Computed values

A C atom (in C7H9Mn; bonded to 3 C and Mn) of the adsorbed product of the step O-H* + Mn(EtCp)2 → O-Mn(EtCp)* + EtCpH on α-cristobalite SiO2(101) with 4.9 Q³ silanols/nm² (adsorbate coverage of 0.61 per nm²) was studied in PBEsol ΔSCF on r2SCAN+rVV10 geometries (remark: its lab check passed, but had no case like this; the product may have lower forms), where its core-level C 1s binding energy (from the vacuum level of the adsorbate-free surface, calibrated to one measured line) equals 289.71 eV.

The etch step (*C)SiF3 + HF(g) → *CH + SiF4(g) (HF breaking the last Si-C back bond; once the site has reacted with 2 HF) on 4H-SiC(0001) surface with each topmost Si atom terminated by one H atom (0.98 nm² supercell) was studied in RPBE//r2SCAN+rVV10 (remark: not checked against measurements; may include the relief of strain in an etched pit; on the hexagonally stacked one of this polytype's two terraces; other bonds change too), where its reaction energy (from the separated reactants to the separated products) equals -3.70 eV, its reaction energy (from the separated reactants to the adsorbed products, before desorption) equals -3.58 eV and its desorption energy of the gaseous product equals -0.13 eV.